Simulation summary

Q: What does hybrid DFT (HSE06) give for hexagonal KMo<sub>3</sub>Te<sub>3</sub> [P6<sub>3</sub>/m]?
A: The cell volume per atom is 27.4 A^3/atom.

Task: estimate the DFT (PBEsol) result for tetragonal Cl<sub>3</sub>RbSr [P4/mbm].
Answer: C44 8.07 GPa, ν<sub>H</sub> 0.320, polycrystalline longitudinal sound velocity 3.566 km/s, polycrystalline shear wave velocity 1.834 km/s and Debye characteristic temperature from elastic data 190.9 K

Task: estimate the vdW-DF-cx result for orthorhombic BrCl<sub>5</sub>O<sub>6</sub>Os<sub>3</sub> [Fmm2] (remark: doubtful: it includes the strain energy of another functional's geometry).
Answer: ΔH<sub>f</sub> -0.93 eV atom⁻¹

Q: What does DFT (r2SCAN) give for Au substituting for Ag in LiAgGa2S4 [I-4] (1 in 4)?
A: The lattice constant a is 5.650 Å, the c-axis lattice parameter is 10.37 Å, the average bond length at the dopant site (4 nearest neighbors) is 2.515 Å and the per-atom volume change ΔV/V<sub>0</sub> is -0.273 %.

Task: estimate the optB86b-vdW result for a neutral Hf-on-Pt antisite in MgHfPt2Sb2 [Fdd2] (24-atom cell, from the pure elements) (remark: doubtful: it includes the strain energy of another functional's geometry).
Answer: E<sub>f</sub> 4.40 eV

Task: estimate the DFT (PBEsol) result for a (001) slab of Au<sub>2</sub>Zn<sub>4</sub>Zr<sub>3</sub> (~14 Å slab cut parallel to {10-11} of the hexagonal parent structure, with Mg occupying the outermost Zn sites).
Answer: avg. NN distance r<sub>NN</sub> 2.672 Å, thickness excluding van der Waals radii 13.26 Å and separation between a replacement atom and the closest atom in the rest of the thin film 2.719 Å

Task: estimate the vdW-DF3-opt1 result for the Ge<sub>Al</sub> defect in tetragonal AlTa<sub>2</sub>W [P4/mmm] (on 1 of 8 sublattice sites).
Answer: substitutional energy 0.11 eV

Task: estimate the PBEsol+D3 result for the Ga<sub>i</sub><sup>×</sup> defect in monoclinic Al<sub>5</sub>As<sub>4</sub>GaSb<sub>2</sub> [P2] (24 atoms per supercell).
Answer: computed largest spacing between adjacent energy levels near the Fermi level 0.236 eV and computed E<sub>LUMO</sub> − E<sub>HOMO</sub> 0.000 eV

Q: What does r2SCAN+rVV10 give for a sheet of MnIrCl6 [C2] (1 layer)?
A: The electron affinity (EA) is 6.45 eV.

Q: What does DFT (r2SCAN) give for Au substituting for Al (12-fold site) in Fe5Al8 [I-43m] (1 in 16) (remark: doubtful: it includes the strain energy of another functional's geometry)?
A: The substitutional energy is 0.44 eV.

Q: What does DFT (PBEsol) give for monoclinic ordered Fe<sub>8</sub>In<sub>0.5</sub>Ga<sub>0.5</sub> [C2/m]?
A: The total magnetic moment per atom is 1.89 μ_B/atom.

Q: What does PBEsol+D3 give for a sheet of B7N4P3 [Cm] (2 layers) (remark: doubtful)?
A: The IP is 4.30 eV.

Task: estimate the r2SCAN+SOC result for tetragonal Ti<sub>2</sub>W(1 1 0) surface [I4/mmm] (slab thickness = 11.3 Å).
Answer: specific surface energy 2.27 J/m^2

Task: estimate the DFT (r2SCAN) result for stannite Cu<sub>2</sub>GeHgTe<sub>4</sub> [I-42m].
Answer: ΔH<sub>f</sub> -0.15 eV atom⁻¹

Task: estimate the MS2 result for rhombohedral As<sub>3</sub>Ba<sub>2</sub>Cu<sub>3</sub>Sr [R32].
Answer: computed band gap E<sub>g</sub> 0.00 eV

Task: estimate the DFT (r2SCAN) result for the Sb<sub>S</sub> defect (site 1 of 3) in trigonal MgS<sub>3</sub>Te<sub>3</sub>Zn<sub>5</sub> [P3m1] (on 1 of 9 sublattice sites).
Answer: substitutional energy 2.48 eV

Task: estimate the WC result for the Sn<sub>Sb</sub> defect (site 1 of 4) in orthorhombic Ga<sub>2</sub>In<sub>3</sub>PSb<sub>4</sub> [Imm2] (on 1 of 12 sublattice sites).
Answer: average DOS within approximately ±0.4 eV of the Fermi level 0.194 states/eV per atom

Q: What does hybrid DFT (HSE06) give for the (101) surface of Sc3Ru2Pt [P4/mmm] (12.2 Å film)?
A: The average DOS within approximately ±0.2 eV of the Fermi level is 0.342 states/eV per atom.

Task: estimate the hybrid DFT (HSE06) result for orthorhombic Cs<sub>2</sub>LiSb [Cmcm].
Answer: volumetric mass density 3.717 g cm⁻³, avg. NN distance r<sub>NN</sub> 3.298 Å, lattice constant a 11.72 Å, lattice constant b 8.864 Å, c-axis lattice parameter 6.786 Å and mean interatomic distance between cesium and its 13 nearest neighbouring atoms 4.182 Å

Task: estimate the DFT (r2SCAN) result for the C<sub>i</sub><sup>×</sup> defect in cubic AlGeTa<sub>6</sub> [Pm-3] (32 atoms per supercell).
Answer: maximum atomic displacement in the host lattice 0.390 Å

Task: estimate the PBEsol+DMFT result for cubic Cr<sub>3</sub>Pt<sub>12</sub>V [Im-3m].
Answer: maximum long-time d-shell magnetic moment in the paramagnetic phase 3.550 μB and maximum equal-time d-shell moment 3.784 μB

Q: What does DFT (r2SCAN) give for the In<sub>Zn</sub> defect (site 4 of 4) in trigonal Mg<sub>4</sub>S<sub>5</sub>Se<sub>3</sub>Zn<sub>4</sub> [P3m1] (on 1 of 12 sublattice sites) (remark: doubtful)?
A: The total magnetization of the cell is 0.094 μB and the largest on-site spin moment is 0.008 μB.

Q: What does DFT (r2SCAN) give for the Mo<sub>Hf</sub> defect (13-fold site) in hexagonal CoGa<sub>2</sub>Hf<sub>6</sub> [P-62m] (x_Mo = 16.7%)?
A: The average DOS within approximately ±0.4 eV of the Fermi level is 0.896 states/eV per atom.

Task: estimate the DFT (PBEsol) result for rhombohedral Cs<sub>5</sub>CuSb<sub>2</sub>(10-10) surface [R-3m] (slab thickness = 9.2 Å).
Answer: work function φ 1.60 eV

Q: What does DFT-LDA give for orthorhombic Ir<sub>2</sub>Pt(0 1 0) surface [Cmcm] (slab thickness = 11.6 Å)?
A: The average DOS within approximately ±0.2 eV of the Fermi level is 1.133 states/eV per atom.

Task: estimate the DFT (r2SCAN) result for the Ag<sub>Zn</sub><sup>×</sup> defect (site 3 of 3) in tetragonal AgCa<sub>2</sub>Ge<sub>3</sub>Zn<sub>4</sub> [P-4m2] (pure-element reservoirs, 30-atom supercell).
Answer: E<sub>f</sub> 0.39 eV

Q: What does r2SCAN+D3(BJ) give for the P<sub>Se</sub> defect (6-fold site) in rhombohedral Sb<sub>10</sub>Se<sub>3</sub> [R-3m] (on 1 of 12 sublattice sites)?
A: The average DOS within approximately ±0.4 eV of the Fermi level is 0.130 states/eV per atom.

Task: estimate the DFT (PBEsol) result for CdHgSTe [R3m].
Answer: computed E<sub>LUMO</sub> − E<sub>HOMO</sub> 0.000 eV

Q: What does DFT (r2SCAN) give for the (110) surface of NbPtSi [Pnma] (8.2 Å film)?
A: The average DOS within approximately ±0.2 eV of the Fermi level is 0.631 states/eV per atom.

Q: What does r2SCAN+D3(BJ) give for trigonal Bi<sub>4</sub>CuTe<sub>7</sub> [P-3m1]?
A: The average DOS within approximately ±0.4 eV of the Fermi level is 0.416 states/eV per atom.

Q: What does HSE06+D3(BJ) give for Br substituting for Cl (site 6 of 6) in AlICl6 [P21] (1 in 24)?
A: The computed largest spacing between adjacent energy levels near the Fermi level is 3.316 eV and the computed E<sub>LUMO</sub> − E<sub>HOMO</sub> is 3.316 eV.

Q: What does HSEsol give for monoclinic Hf<sub>2</sub>S<sub>6</sub>SnTe<sub>2</sub>Ti [Pm]?
A: The computed band gap E<sub>g</sub> is 0.00 eV.